First-principles data

| formula | space group | system | functional | calculated energy separation between the highest filled and lowest empty states [eV] | total spin moment per cell [μ_B] | largest local magnetic moment (spin contribution) [μ_B] |
|---|---|---|---|---|---|---|
| gadolinium(III) oxide (Gd2O3) | Ia-3 | Ru_Gd defect (site 1 of 2), 1 of 16 replaced | HSE06 | 2.474 | 106 | 6.926 |